First-principles data

At the HSE06 ΔSCF on r2SCAN geometries level, a vacancy–Sn defect pair (VZn–SnGa) in IGZO (space group No. 10) (Ga and Zn ordered in rows, charge -1, atom: O with 2 Ga at 1.83 to 1.84 Å and 1 Zn at 2.12 Å, 2.1 Å from the defect) (remark: such values missed their lab check) shows an O 1s core-level shift relative to the same site in the perfect crystal of -1.16 eV and an O 1s core-level binding energy shift relative to the average over O sites in the perfect crystal of -0.89 eV.